crystal  space group  case  method  calculated band gap [eV]  experimental value
MnGa2  I4/mmm  -  WC  0.0  -
fergusonite LuNbO4  C2/c  +3% biaxial strain in the (001) plane  HSE  5.5  -
Cu4Pt3  R3m  +1% (0001) biaxial strain  GGA-PBEsol  0.0  -
IrBaSiO6  P312  cell parameters taken from BaIrGeO6  optB88-vdW  0.0  -
Cu9NiPt2  Cmmm  -  HSE  0.0  -
KCrOsO6  P312  -  HSE  0.7  -
Pb3SSe2  P-3m1  -0.75% (0001) biaxial strain  r²SCAN  0.6  -
ordered Mg0.375Hg0.625S  R3m  -  PBEsol+D3(BJ)  0.5  -
InS  P6_3/mmc  at p = 8 GPa  HSE06+D3  1.8  InS (β, orthorhombic, Pnnm) at ambient pressure: band gap = 2.07 eV (indirect)
HgZn3S4  P3m1  +2% biaxial strain in the (0001) plane, other dimensions held  GLLB-SC  1.8  -
Ni2Si  Pnma  -0.75% biaxial strain in the (100) plane  LDA  0.0  unstrained Ni2Si (Pnma): band gap = 0 eV (metallic, no gap)
CdLiAgSiS4  I-4  -  GW (G0W0 from HSE06)  3.4  -